Simulation summary

An In atom (bonded to 5 O; to 4 O without the defect; 2.57 Å from the defect) at interstitial H (charge +1; as a hydroxyl; nearest metals Zn at 2.2 Å, Zn at 2.4 Å, In at 2.6 Å, Zn at 2.6 Å and Ga at 2.9 Å) in amorphous InGaZnO_x (In/Ga/Zn molar ratio 1/3/2) was studied in r2SCAN meta-GGA (remark: not checked against measurements; a learned potential made the glass; without the cell's charged background, about 0.2 eV higher per unit of positive charge; with the core hole its sign may differ), where its initial-state In 1s binding energy relative to the average for indium in the defect-free film equals 0.20 eV and its In 1s BE shift (initial state only, same atom, defective minus pristine) equals 0.06 eV.

Within DFT (PBEsol), sphalerite-type ZnO with Li and Al occupying 16.7% and 16.7% of the cation sublattice, respectively (fully relaxed Zn32Li8Al8O48 supercell, one special quasi-random structure) (remark: not checked against measurements) is found to have an energy relative to the wurtzite phase of -6.5 meV per formula unit.

Within HSE06 hybrid DFT, Hf on Al's site next to La on Al's site in alpha-Al2O3 (R-3c) (in its lowest form at each charge) (remark: the supercell may bias an open shell's anisotropy; not checked against measurements) is found to have a lowest of the three principal elastic dipole components, charge -1, Fermi level pinned to the VBM (positive = lattice dilation) of 37.7 eV, a middle of the three eigenvalues of the elastic dipole P, charge state q = -1, Fermi level pinned at the VBM, P > 0 for expansion of 58.0 eV and a highest principal component of the elastic dipole tensor, P_max (charge state -1, Fermi level at the valence band maximum, positive for expansion of the host) of 67.1 eV.

the reaction H2O* → OH* + H* on Mo(110) precovered with 1.1 PhMe per nm² (1.75 nm² cell) was studied in rev-vdW-DF2 (remark: this method missed its lab check on clean surfaces' barriers; any barrier to entering the layer is left out), where its ETS relative to the gas-phase reactant equals -0.24 eV.

Within r2SCAN meta-GGA, In in solid solution in zirconium nitride (ZrN) (#225) (rich limits from the elemental reference phases or the onset of spontaneous vacancy formation, neglecting secondary compound phases) (remark: not checked against measurements) is found to have an activation energy for interstitial diffusion at equilibrium under Zr-rich conditions, referenced to the most stable site of 10.29 eV and an activation energy for interstitial diffusion at equilibrium under N-rich conditions, referenced to the most stable site of 12.50 eV.

Al-site Co (CoAl) in rhombohedral lanthanum aluminate (total spin moment of 2 μB in the 0 charge state and 3 μB in the -1 charge state, with a metastable structure in the 0 charge state) was studied in r2SCAN meta-GGA (remark: a lower electronic state was found), where its mass-weighted atomic displacement between the relaxed 0 and -1 charge states equals 1.59 amu^½ Å and its largest shift in atomic position between the relaxed 0 and -1 charge states equals 0.12 Å.

Within HSE06 hybrid DFT, an interstitial F atom adjacent to Si-site Sc (F(i)–Sc(Si)) in 4H-silicon carbide (4H polytype, charge +1, spin 1/2, on the quasi-cubic site of Si, about Cs symmetry, nucleus: Sc with 1 F at 1.88 Å, 4 C at 2.06 to 2.20 Å and 3 Si at 2.60 Å, part of the defect, 2.17 Å from the atom with the most spin) is found to have a spin density integrated over the atom's Voronoi cell of 0.089 electrons, a s contribution to the site's PAW-sphere spin magnetisation of 0.003 electrons, a p-orbital spin population in the atom's PAW sphere of 0.028 electrons and an atomic d spin population ρd (PAW sphere) of 0.092 electrons.

Within optB86b-vdW on r2SCAN geometries, Sc-site Cd (CdSc) in scandium trialuminide (Al3Sc) (#221) (remark: not checked against measurements) is found to have a heat of solution of cadmium (references: bulk Cd and bulk Sc) of 3.31 eV.

Within HISS, Mn on Zr's site in monoclinic ZrO2 (P21/c) (net spin 3 μB at charge 0 and 4 μB at charge -1) (remark: such values missed their lab check) is found to have an E_rel (q = 0, from the q = -1 geometry) of 1.33 eV, a Huang–Rhys factor for lattice relaxation after the charge-state change -1 → 0, evaluated in charge state 0 of 28, a ħω_eff, charge state q = 0, along the 0/-1 configuration coordinate of 43 meV, an E_rel (q = -1, from the q = 0 geometry) of 1.52 eV, a Huang–Rhys factor for lattice relaxation after the charge-state change 0 → -1, evaluated in charge state -1 of 34 and a ħω_eff, charge state q = -1, along the 0/-1 configuration coordinate of 41 meV.

The band of the symmetric Mo-O stretch of O bonded to Mo and Ru (one mode per cell) at the reacting site before the step MoO2Cl* → MoO2* + Cl* (earlier: MoO2Cl2 dissociates at its bond to Cl) on bare Ru(0001) (1.0 nm² cell) was studied in DFT (PBEsol) (remark: not checked against measurements), where its infrared intensity per cell for polarization perpendicular to the surface equals 0.8 km/mol.

An O atom (bonded to 1 In and 2 Ga; 3.34 Å from the defect) at an O vacancy (charge +2; the missing O was bonded to 2 Ga and 1 Zn; nearest metals Zn at 2.2 Å, In at 2.5 Å, Ga at 2.7 Å, Ga at 3.0 Å and Zn at 3.2 Å) in amorphous InGaZnO_x (In/Ga/Zn molar ratio 2/3/1) was studied in HSE06 on r2SCAN geometries (remark: such values missed their lab check; a learned potential made the glass), where its ¹⁷O quadrupolar coupling constant C_Q equals 4.97 MHz.

Within ωB97X-D3(BJ), the RC for the gas-phase protolysis WO2Cl2 + (CH3)2NNH2 → WO2(CH3N(CH3)NH)Cl + HCl (multiplicity = 1) is found to have an entropy minus the summed entropies of the isolated reactants, all at 1 bar and 298 K of -188.9 J/(mol K) and a sum of Hirshfeld charges on the atoms of the first reactant of -0.29 e.

A free-standing (100) nanofilm (thickness 0.85 nm) of dimolybdenum nitride (Mo2N) (#141) (number of atomic layers: 4, T: 300 K, transport axis: [001]) was studied in r2SCAN meta-GGA (remark: not checked against measurements), where its ballistic Landauer conductance per unit width at μ − EF = -0.2 eV equals 4.94 G₀/nm, its ballistic Landauer conductance per unit width at μ − EF = -0.1 eV equals 4.26 G₀/nm, its ballistic Landauer conductance per unit width at μ − EF = +0.1 eV equals 4.44 G₀/nm and its ballistic Landauer conductance per unit width at μ − EF = +0.2 eV equals 5.25 G₀/nm.

Within HSE06 on r2SCAN+rVV10 geometries, Mg,Nb-codoped polar orthorhombic Hf0.5Zr0.5O2 (Pca2₁) with 6.25% Mg and 12.5% Nb on the cation sites (stress-free, single Hf13Zr13Nb4Mg2O64 special quasirandom structure, lowest-barrier path found without constraints for polarization reversal in 32 formula units) (remark: not checked against measurements) is found to have a ferroelectric switching energy barrier of 28.5 meV per formula unit.

Ru(CO)4 adsorbed on Ru/Si-terminated CsCl-type RuSi(110) precovered with 4.1 CO per nm² (cell cross-section 0.97 nm^2) was studied in rev-vdW-DF2 (remark: it may split as it lands), where its minimum adsorbate–surface Ru–Si distance equals 2.46 Å, its minimum Ru(ads)-Ru(surf) bond distance equals 2.89 Å, its minimum adsorbate–surface C–Ru distance equals 2.09 Å, its longest Ru-C bond length in the adsorbate equals 2.14 Å and its longest C-O bond length in the adsorbate equals 1.17 Å.

the reactant complex of the gas-phase ligand exchange Rh(EtCp)(cod) + Al(CH3)3 → Rh(CH3)(cod) + Al(EtCp)(CH3)2 (singlet; cod: 1,5-cyclooctadiene) was studied in ωB97X-D3(BJ), where its entropy minus the summed entropies of the isolated reactants, all at 1 bar and 298 K equals -186.5 J/(mol K) and its sum of Hirshfeld charges on the atoms of the first reactant equals 0.24 e.

V_Si near the interface of SiO2 on strain-relaxed Si0.5Ge0.5(001) (in Si0.5Ge0.5, 3.3 Å off interface 2, site with 2 Ge and 2 Si bonds, EF − E_VBM(Si0.5Ge0.5) = 0, Si as reservoir) was studied in HSE06 hybrid DFT (remark: one site in one model; a nearby site is lower; a lower state of another sort isn't counted; not checked against measurements), where its defect formation energy in charge state -1 equals 3.70 eV and its defect formation energy in charge state -2 equals 4.51 eV.

Within HISS, Ru on Ga's site in CuAu-I ordered InGaAs2 (P-4m2) (net spin 0 μB at charge +1 and 1 μB at charge 0) is found to have a mass-weighted atomic displacement between the relaxed +1 and 0 charge states of 3.36 amu^½ Å and a largest shift in atomic position between the relaxed +1 and 0 charge states of 0.15 Å.

Within r2SCAN+rVV10, a shorted parallel-plate capacitor made of (0001)-oriented WZ Zn0.67Mg0.33O and (001)-oriented, aluminum-terminated NiAl electrodes (8 cation planes thick, ordered alloy with zigzag chains of the rarer cation, CsCl-type NiAl strained to fit the film, single domain, planes counted from the interface that the polarization points away from) (remark: not checked against measurements; an interface reacted) is found to have an out-of-plane polar cation–anion displacement δz in cation plane 1 of 0.62 Å, an out-of-plane polar cation–anion displacement δz in cation plane 2 of 0.64 Å, an out-of-plane polar cation–anion displacement δz in cation plane 3 of 0.63 Å, an out-of-plane polar cation–anion displacement δz in cation plane 4 of 0.62 Å, an out-of-plane polar cation–anion displacement δz in cation plane 5 of 0.61 Å and an out-of-plane polar cation–anion displacement δz in cation plane 6 of 0.61 Å.

the aqueous cleavage of the Si-O bond of Si(CH3)2(OH)-OSi(OH)3 (a cluster model of a low-k organosilicate) by HF with HCl (3 further explicit waters, etchant at 1 mol/L, its parts already together, associative path) was studied in PBE0-D3(BJ)/SMD//B3LYP-D4 (remark: this method missed its lab check; the change with temperature is unreliable), where its log10 of the Eyring rate constant per bond (s⁻¹) at 80 °C and 1 M preassociated etchant equals 2.8.

W diffusion via vacancies in molybdenum phosphide (MoP) (#187) (substituting for Mo, as a complex with a vacant Mo site) was studied in r2SCAN meta-GGA (remark: a structure wasn't relaxed in its final electronic state), where its Q_Bader(W), lowest-energy state equals 0.95 e, its magnetic moment of W in the lowest-energy state equals 0 μB, its ΔV_rel (ground state) equals -2.7 Å³ and its nearest tungsten-phosphorus separation in the lowest-energy state equals 2.40 Å.

SiIN(C(CH3)(NCH3))(CH3) adsorbed on Co/Si-terminated CoSi2(110) was studied in rev-vdW-DF2, where its N–Si bond distance in the adsorbate equals 1.71 Å and its Si–I bond distance in the adsorbate equals 2.50 Å.

An O atom (bonded to 3 Al at 1.74 to 1.84 Å; 3.3 Å from the defect's centre; 1.4 Å into the amorphous Al2O3 from the interface at the N face (000-1) of Al0.25Ga0.75N) at an N dangling bond (backed by two Ga and one Al) with O in place of the N (charge 0; 1.2 Å into the Al0.25Ga0.75N from the interface at the N face (000-1) of Al0.25Ga0.75N) in a stack of Al2O3 layer on the (0001) surface of Al0.25Ga0.75N was studied in r2SCAN ΔSCF on HSE06 geometries (remark: atoms' shifts narrowly missed their lab check; one small model of the interface; the glass has partly ordered), where its O 1s binding energy shift with respect to the same atom without the defect equals -0.06 eV.

the aqueous oxidation of the Si-Si bond of Si(OH)3-SiH2BH3⁻ (a cluster model of boron-doped silicon) by H2O2 (3 further explicit waters, etchant at 1 mol/L, one-step oxidation) was studied in LC-ωPBE-D3(BJ)/SMD//B3LYP-D4 (remark: this method missed its lab check; the change with temperature is unreliable), where its per-bond log10 TST rate (rate in s⁻¹) for 1 M etchant at T = 80 °C equals -10.0.